Computed values

A full inhibitor layer of butyltrihydroxysilane (bound by Si(nBu)(OH)3 → SiC4H11O3* + ½ H2) on TiN(100) (clean surface) (5.6 molecules per nm² in a 1.78 nm² surface cell) was studied in r²SCAN+rVV10 (remark: its electronic state is in doubt), where its ⟨d(O–Ti)⟩ for bonds to the surface equals 2.04 Å, its mean Bader charge of the largest adsorbed fragment of a molecule equals -0.67 e and its supercell dipole moment change from the uninhibited surface, positive when the positive end points to the vacuum equals -0.94 e Å.